First-principles data

Formula	Space group	Case	Functional	Remark	Result
Hf3Zr3Ru4Ir2	P4/mmm	-	r2SCAN	-	density of states within about 0.4 eV of the Fermi level 0.539 states/eV per atom
LaWO4	I41/a	-	r2SCAN	doubtful: the average over energy may be far from the value at the Fermi level itself, and can even change the other way	density of states within about 0.4 eV of the Fermi level 0.483 states/eV per atom
As3 B5 In3 N5	P3m1	-	OFR2	-	density of states within about 0.4 eV of the Fermi level 0.317 states/eV per atom
C10H4Bi2S2	P2_1/c	-	r²SCAN+SOC	-	density of states within about 0.4 eV of the Fermi level 0.091 states/eV per atom
As1 Mo1 P1	Pca2_1	ε_biax = +2% in the (001) plane, all other strains zero	PBEsol	-	density of states within about 0.4 eV of the Fermi level 0.271 states/eV per atom; energy relative to the unstrained cell 15.47 meV/atom; mean in-plane stress, positive in tension 7.604 GPa
LuNi6Se8	Fm-3m	-	BLYP	-	density of states within about 0.4 eV of the Fermi level 0.690 states/eV per atom
Hf3TiSe7Te	P3m1	on the lattice of Hf3ZrSe7Te	TM	-	density of states within about 0.4 eV of the Fermi level 0.231 states/eV per atom
B4 In2 P1 Sb5	P3m1	-	PBEsol	-	density of states within about 0.4 eV of the Fermi level 0.323 states/eV per atom
BaSrMg2Ag2	Cmmm	-	PBEsol	-	density of states within about 0.4 eV of the Fermi level 0.695 states/eV per atom; energy relative to the Fmm2 order 0.992 meV/atom
Nb1 Se8 W3	Pmm2	-	HSE06+D3(BJ)	-	density of states within about 0.4 eV of the Fermi level 0.183 states/eV per atom
Au2 Fe1 Ni8	C2/m	-	r2SCAN	-	density of states within about 0.4 eV of the Fermi level 0.872 states/eV per atom; spin polarisation near the Fermi level -66.59 %; largest spin moment on one atom 3.129 μB
S5 Te3 V2 W2	Pm	ε_biax = -1.5% in the (100) plane	rev-vdW-DF2	-	density of states within about 0.4 eV of the Fermi level 0.578 states/eV per atom; energy relative to the unstrained cell 3.188 meV/atom; mean in-plane stress, positive in tension -1.605 GPa